Computed values

Within transition-state theory on ωB97M-V//r2SCAN+rVV10, the reaction O-H* + Ru(EtCp)2 → O-Ru(EtCp)* + EtCpH (Ru(EtCp)2 = bis(ethylcyclopentadienyl)ruthenium) at a full inhibitor layer of bis(dimethylamino)dimethylsilane (bound by SiMe2(NMe2)2 + H* → SiC4H12N* + C2H7N; 3.1 per nm²), less one molecule per cell, on amorphous Ta2O5 with 4.7 OH/nm² (surface cell area 1.27 nm², p = 10 Pa) (remark: not checked against measurements; one patch of a glass that a learned potential made; the slab has a lower form; with estimated vibrations) is found to have a Arrhenius activation energy of desorption of the gaseous product (250 °C) of 1.21 eV and a log10 of the rate constant of desorption of the gaseous product in s⁻¹ (250 °C) of 8.0.